Computed values

crystal & space group & case & method & remark & result \\
\hline
anatase TiO2 with 1 Mg for Ti and 1 O vacancy in 12 formula units & - & lowest arrangement found, stress-free, space group P1, the ideal anatase cell's axes a ≤ b & LDA & not checked against measurements; an anion lies between two sites, so this means little; includes local shifts around the defects & mean polar off-centring of titanium along the a axis 0.004 angstrom; polar displacement parallel to b averaged over titanium sites 0.069 angstrom; mean polar off-centring of titanium along the c axis 0.051 angstrom; polarization P from ionic displacements and formal charges 14.0 μC cm⁻² \\
gas-phase reaction Al(CH3CH(CH2)CH3)2(CH2CHCH2) → Al(CH3CH(CH2)CH3)(CH2CHCH2)(CH3) + CH3CHCH2 & - & - & r²SCAN-D4//PBE0-D3(BJ) & not checked against measurements & molar enthalpy of reaction at 298 K 77.1 kJ/mol \\
clean W(110) surface & - & reaction Hthd → C11H19O2* + H* (in which further bonds part too; Hthd = 2,2,6,6-tetramethyl-3,5-heptanedione (enol)), supercell area 1.48 nm², p$_{gas}$ = 10 Pa & transition-state theory on r²SCAN+rVV10 & this method missed its lab check on sticking probabilities; other bonds change too & log10(k$_{rev}$/s⁻¹) at 250 °C 1.9 \\
vacancy of Mo beside O on S's site in free-standing monolayer 2H-MoS2 & - & - & rev-vdW-DF2 & not checked against measurements & E$_{bind}$ for neutral defects (energy cost of separating the pair) 0.28 eV \\
4H-SiC & P63mc & V on C's site, 4H polytype, quasi-cubic (k) C site, charge +3, V relaxed off the site, like an interstitial beside a vacancy, no free-carrier scattering, 1e20 defects/cm³ & PBEsol (partly with r²SCAN force constants) + T-matrix and Boltzmann transport & the same calculation in r2SCAN missed its lab check on dopants that give free carriers; from a small supercell, whose images affect the defect strongly & mean phonon-defect scattering rate at 2 THz (mass perturbation only) 0.17 ns⁻¹; mean phonon-defect scattering rate at 3 THz (mass perturbation only) 1.0 ns⁻¹; mean phonon-defect scattering rate at 4 THz (mass perturbation only) 4.3 ns⁻¹; mean phonon-defect scattering rate at 6 THz (mass perturbation only) 55 ns⁻¹; mean phonon-defect scattering rate at 8 THz (mass perturbation only) 89 ns⁻¹; mean phonon-defect scattering rate at 12 THz (mass perturbation only) 42 ns⁻¹ \\
TiN(111) with a mixed O/OH termination (O:OH = 2:1) filling all sites of the next N layer & - & N atom (in C7H18NSi, which has no bond to the surface; bonded to H, 2 C and Si; donating an H bond to O) of reacted trimethyl(pyrrolidino)silane (turned into C7H18NSi (with H from the slab, with no bond to the surface)), at a coverage of 1.08/nm² & PBEsol ΔSCF on r²SCAN+rVV10 geometries & not checked against measurements; an idealized termination; other products may be lower; the hole is probably overscreened in this small cell; a charge-transfer final state, so the main line may lie higher & core-level N 1s binding-energy shift (relative to N bonded to 2 C and Si in gaseous SiMe3(NC4H8), after adding the adsorbate-free surface's work function) 1.88 eV \\
the gas-phase dissociative ionization e⁻ + Rh(CO)(PF3) → Rh(PF3)⁺ + CO + 2 e⁻ & - & - & B2GP-PLYP-D3(BJ)//ωB97X-D3(BJ) & not checked against measurements & E$_{th}$ (thermochemical, 0 K) 9.53 eV \\
elementary step Ru(cyclo[CCH$_2$CH$_2$CHCHCH$_2$CH$_2$CH])(CH$_2$CHCH$_2$)$_2$(ads) → Ru(CH$_2$CHCH$_2$)$_2$(ads) + cyclo[CCH$_2$CH$_2$CHCHCH$_2$CH$_2$CH](ads) on the Ru(0001) surface & - & - & harmonic transition-state theory on optB88-vdW//rev-vdW-DF2 & the same calculation in rev-vdW-DF2 missed its lab check on barriers; the barrier may be far too high, as the path may not begin at the reactant's lowest pose & log10(k$_f$/s⁻¹) at 200 °C 5.9; log10(k$_f$/s⁻¹) at 300 °C 7.2; log10(k$_f$/s⁻¹) at 400 °C 8.1; log10 k$_b$ (s⁻¹ per site, unit coverages) at 300 °C 1.7 \\
gaseous Sc(allyl)3 & - & - & PBE0-D3(BJ) & - & μ 0.28 D; HOMO energy level -5.79 eV; calculated HOMO–LUMO gap 4.38 eV; zero-point vibrational energy (ZPVE) 543.4 kJ/mol; S⦵(298 K) 472 J/(mol K); harmonic wavenumber of the strongest infrared band 1590 cm⁻¹ \\
CH4 adsorbed on Ir(211) & - & - & detailed balance with unit sticking on r²SCAN+rVV10//rev-vdW-DF2 & the same calculation in rev-vdW-DF2 missed its lab check on binding energies & log10 of the desorption rate constant in s⁻¹ at 200 °C 10.1; log10 of the desorption rate constant in s⁻¹ at 300 °C 10.6; log10 of the desorption rate constant in s⁻¹ at 400 °C 11.0 \\
α-quartz silicon dioxide & P3$_2$21 & arsenic on the silicon site complexed with germanium on the silicon site, charge 0, spin 1/2, about C1 symmetry, nucleus: Ge with 4 O at 1.71 to 1.75 Å, part of the defect, 3.0 Å from the atom with the most spin & HSE06 & this charge is never the stable one; the isotropic part lacks core polarization & principal HFCC A(⁷³Ge), smallest in magnitude 8.47 MHz; ⁷³Ge principal hyperfine coupling constant of intermediate magnitude 8.86 MHz; principal ⁷³Ge HFCC of greatest magnitude 9.66 MHz \\
wurtzite GaN with Be on 4.17% of the cation sites and O on 4.17% of the anion sites & - & stress-free, one quasi-random Ga46Be2N46O2 cell, uniform polarization reversal through the layered hexagonal structure & PBEsol & not checked against measurements & transition-state energy for polarization switching, relative to the initial polar state 443.5 meV per formula unit; energy difference between the reversed and initial states at fixed dopant positions 0.9 meV per formula unit; P$_s$ along c (ΔP/2) 132.9 μC cm⁻² \\